Task: estimate the r²SCAN+rVV10 result for a neutral Na vacancy in Na6MnCl8 [Fm-3m] (30-atom cell, from the pure elements).
Answer: formation energy 4.10 eV

Task: estimate the DFT-r2SCAN result for a V(Te)^× center in rocksalt lead monotelluride [Fm-3m] (32-atom cell, Pb-rich) (remark: doubtful: it includes the strain energy of another functional's geometry).
Answer: formation energy 1.28 eV

Q: What does rev-vdW-DF2 give for a V(W)^× center (site 2 of 2) in trigonal W2Mo2Se7Te [P3m1] (36-atom cell, from the pure elements) (remark: doubtful: it includes the strain energy of another functional's geometry)?
A: The formation energy is 4.48 eV.

Q: What does PET-MAD-S 1.6 (machine-learned potential) give for a V(Pt)^× center in trigonal platinum diarsenide [P-3m1] (27-atom cell, As-rich) (remark: doubtful: it includes the strain energy of another functional's geometry)?
A: The formation energy is 0.60 eV.

Q: What does PW91 give for a Li(i)^× center in rocksalt stannous telluride [Fm-3m] (32-atom cell, Sn-rich) (remark: doubtful: it includes the strain energy of another functional's geometry)?
A: The formation energy is -0.49 eV.

Task: estimate the r²SCAN+D3(BJ) result for a neutral Nb vacancy (next to 3 C and 3 N) in Nb2WCN2 [P3m1] (24-atom cell, from the pure elements).
Answer: formation energy 4.61 eV

Q: What does PBEsol+D3(BJ) give for a V(P)^× center in cubic gallium monophosphide (32-atom cell, P-rich)?
A: The formation energy is 3.58 eV.

Task: estimate the DFT-PBEsol result for a V(N)^× center (site 3 of 3) in orthorhombic gallium aluminum nitride (Ga2AlN3) [Cmc21] (24-atom cell, from the pure elements).
Answer: formation energy 4.15 eV

Q: What does DFT (LDA) give for a neutral Mg vacancy (site 1 of 3) in MgZnO2 [Cm] (24-atom cell, from the pure elements)?
A: The formation energy is 8.89 eV.

Q: What does DFT-PBEsol give for a neutral Se-on-Mo antisite in WMoSe4 [P-6m2] (24-atom cell, from the pure elements) (remark: doubtful: it includes the strain energy of another functional's geometry)?
A: The formation energy is 5.10 eV.

Q: What does DFT (LDA) give for an As(Sb)^× center (site 2 of 2) in trigonal Al3As2Sb [P3m1] (36-atom cell, from the pure elements) (remark: doubtful: it includes the strain energy of another functional's geometry)?
A: The formation energy is -0.52 eV.

Q: What does PBE+D3(BJ) give for a V(W)^× center in trigonal WMoS2Se2 [P3m1] (24-atom cell, from the pure elements)?
A: The formation energy is 5.16 eV.

Q: What does PET-OMat-S+D3(BJ) (machine-learned potential) give for a neutral vanadium-on-silicon antisite in cubic vanadium platinum silicide (V6PtSi) [Pm-3] (32-atom cell, from the pure elements)?
A: The formation energy is 1.70 eV.

Task: estimate the DFT-r2SCAN result for a V(Ti)^× center in rocksalt titanium(IV) carbide (32-atom cell, Ti-rich).
Answer: formation energy 9.19 eV

Task: estimate the DFT-PBEsol result for a Li(Ga)^× center in rhombohedral Li-Ga compound Li3Ga2 [R-3m] (35-atom cell, Ga-rich).
Answer: formation energy 1.28 eV

Q: What does r²SCAN+D4 give for a V(O)^× center (next to 2 Ga and 1 In) in monoclinic indium gallium aluminum oxide (InGa2AlO6) [Cm] (30-atom cell, from the pure elements) (remark: doubtful: it includes the strain energy of another functional's geometry)?
A: The formation energy is 3.47 eV.

Q: What does SevenNet-l3i5 (machine-learned potential) give for a V(Al)^× center (site 3 of 3) in triclinic gallium aluminum arsenide (Ga2Al3As5) [P1] (30-atom cell, from the pure elements)?
A: The formation energy is 2.70 eV.

Q: What does MACE-MPA-0 (machine-learned potential) give for a V(O)^× center in tetragonal bismuth oxyselenide [I4/mmm] (25-atom cell, from the pure elements)?
A: The formation energy is 3.23 eV.

Task: estimate the DFT-PBE result for a neutral N vacancy (site 5 of 6) in Sn2Ge3SiN8 [Cm] (28-atom cell, from the pure elements) (remark: doubtful: it includes the strain energy of another functional's geometry).
Answer: formation energy 1.59 eV

Q: What does DFT-PBEsol give for a neutral Se vacancy (site 1 of 3) in Ta2Se5 [Pbam] (28-atom cell, Se-rich)?
A: The formation energy is 2.80 eV.

Q: What does r²SCAN+D3(BJ) give for a neutral Li vacancy (13-fold site) in Li2Si [R-3m] (24-atom cell, Si-rich) (remark: doubtful: it includes the strain energy of another functional's geometry)?
A: The formation energy is 0.98 eV.

Q: What does PET-MAD-S 1.6 (machine-learned potential) give for a V(Al)^× center (site 3 of 3) in monoclinic Ga-Al compound GaAl5 [C2/m] (36-atom cell, Ga-rich)?
A: The formation energy is 0.49 eV.

Q: What does SevenNet-l3i5+D3(BJ) (machine-learned potential) give for a V(O)^× center (next to 2 Mg and 2 Sn) in orthorhombic magnesium tin oxide (MgSn3O4) [Pmm2] (32-atom cell, from the pure elements)?
A: The formation energy is 4.29 eV.

Q: What does DFT-PBE give for a neutral K vacancy (next to 4 Br and 2 I) in CsK2RbI2Br2 [I-4m2] (32-atom cell, from the pure elements)?
A: The formation energy is 4.19 eV.

Task: estimate the PET-MAD-S 1.6 (machine-learned potential) result for a Si(C)^× center (site 1 of 2) in 4H-carborundum (32-atom cell, C-rich).
Answer: formation energy 5.80 eV

Q: What does SevenNet-l3i5 (machine-learned potential) give for a V(N)^× center (site 2 of 2) in delta-molybdenum mononitride [P63mc] (32-atom cell, N-rich)?
A: The formation energy is 1.90 eV.

Q: What does PBE+D3(BJ) give for a neutral Mo vacancy (next to 2 S and 4 Se) in MoSSe [Cm] (24-atom cell, from the pure elements)?
A: The formation energy is 5.36 eV.

Q: What does BLYP give for a neutral S vacancy (next to 3 Sn) in TiSn3S8 [R-3m] (24-atom cell, from the pure elements) (remark: doubtful: it includes the strain energy of another functional's geometry)?
A: The formation energy is 0.45 eV.

Task: estimate the LAK result for a V(C)^× center (site 1 of 6) in monoclinic SnSi5C6 [Cm] (36-atom cell, from the pure elements) (remark: doubtful: it includes the strain energy of another functional's geometry).
Answer: formation energy 2.03 eV

Task: estimate the BLYP+D3 result for a Te(Se)^× center (site 1 of 2) in trigonal In3GaTe2Se2 [P3m1] (32-atom cell, from the pure elements) (remark: doubtful: it includes the strain energy of another functional's geometry).
Answer: formation energy 0.61 eV

Task: estimate the DFT-PBE result for a neutral Sc vacancy (site 3 of 3) in Sc6InN7 [Immm] (28-atom cell, from the pure elements).
Answer: formation energy 8.99 eV

Q: What does PW91 give for a Mn(Hg)^× center in B2 MnHg (32-atom cell, Hg-rich) (remark: doubtful: it includes the strain energy of another functional's geometry)?
A: The formation energy is 1.05 eV.